formula; space group; system; method; result
pyrite-type CdSe2; Pa-3; -; strained cells' levels (r²SCAN, without spin-orbit coupling); electron deformation potential 2.5 eV
K8Pd6SiSe12F6; R-3m; -; HSE06; volume per atom 23.9 A^3/atom
ordered InAs0.5P0.5; P3m1; -; HSE06; computed bandgap energy 0.88 eV
TiMo6S8; P1; -; r²SCAN; volume per atom 17.9 A^3/atom
VO2F; Cmc21; -; r²SCAN+U; "high-frequency dielectric constant 4.19; wavenumber of the softest optical phonon 35 cm⁻¹; highest zone-centre vibrational frequency including the LO shift 1115 cm⁻¹; greatest of the three principal refractive indices 2.52; maximum principal-axis Born charge Z* for V 8.77 e"
Y5ScN6; C2/m; -; phonons at Γ and the response to a field (r²SCAN); "relative permittivity ε_r (static, AMSET input) 110.9; ħω_po 66 meV"
Sc3NbBe4Si4; P-3m1; -; r²SCAN; ΔE_f -0.59 eV per atom
Tb2MgNi6Al8Si; Cmmm; -; PBEsol; incompressibility 126 GPa
ruthenium tetroxide; C2/c; -; HSE06 with spin-orbit coupling; "HSE06 spin-splitting energy ΔE at the CBM 0.000 meV; energy gap E_g from the HSE06 hybrid functional with spin–orbit interaction 3.51 eV; HSE06 spin-splitting energy ΔE at the VBM 0.000 meV; linear spin-splitting coefficient at the valence band maximum (HSE06) 0.00 eV Å; linear-in-k spin-splitting parameter of the conduction band edge from HSE06 0.00 eV Å; difference between the minimum direct gap and the fundamental gap (HSE06+SOC) 0.06 eV"
Ni5Al6O14; P-1; -; r²SCAN; ΔE_f -2.42 eV per atom
Hf2ZrN; Cmmm; (110) facet; r²SCAN; specific surface energy 2.18 J m⁻²
MoTeO6; R-3; -; r²SCAN, of the electrons alone, at long wavelengths; "Δn 0.072; real part of the refractive index 2.512"
Ca4ZrN3; P2_1/m; -; r²SCAN; net magnetic moment μ 0.05 μ_B/atom
Al6Sb4Te3; Imm2; -; r²SCAN+rVV10; volume per atom 30.4 A^3/atom
Sr3MoO6; P2_1/c; -; r²SCAN; "rigidity modulus 53 GPa; modulus of elasticity in tension 135 GPa"
AlTi2AsO8; C222; temperature: 300; HSE06; "maximum directional lattice thermal conductivity κ_lat at T = 300 K (BTE with HSE06 force constants) 19.63 W m-1 K-1; mean phonon thermal conductivity κ_ph at 300 K for isotopically pure material (Boltzmann transport, HSE06) 19.10 W m-1 K-1; four-phonon scattering fraction for heat-carrying phonons at 300 K (BTE, HSE06) 3.8 %; phonon mean free path at which the normalized cumulative κ_L reaches 0.5 (BTE with HSE06, T = 300 K) 71.8 nm; κ_L along a at 300 K (HSE06, BTE) 18.25 W m-1 K-1; lattice thermal conductivity along the b axis at 300 K from the Boltzmann transport equation with HSE06 19.22 W m-1 K-1"
TiB2O5; R3m; -; r²SCAN+U; "ρ 3.17 g/cm3; energy relative to competing phases 159 meV per atom"
AgCuZnAlSe4; I-4; -; r²SCAN+rVV10, for the best-conducting or the mean polarisation; lowest plasmon energy for the most conductive or the average polarisation 1.35 eV
Te2Se; P2_1/c; (011) facet; r²SCAN; specific surface energy 0.08 J m⁻²
Sc6SeO12; R-3; -; HSE06; "computed E_g^dir 4.82 eV; computed E_g^SOC 4.82 eV; ρ 4.34 g/cm3; energy relative to competing phases 23 meV per atom"
GaRh3O6; R3; temperature: 900, bands: hse06, carriers: electrons, doping: 19; r²SCAN's bands fitted to HSE06's (with spin-orbit coupling); band gap used in the calculation (HSE06 with spin-orbit coupling) 2.88 eV
GaAlGe2Si4Te2; R3m; -; r²SCAN+rVV10; "ρ 4.12 g/cm3; E_coh per atom 4.07 eV per atom"
SrGa2Ge2As2; R-3m; -; r²SCAN+rVV10; net magnetic moment μ 0.00 μ_B/atom
ScNbTe3; R3m; -; PBEsol; incompressibility 31 GPa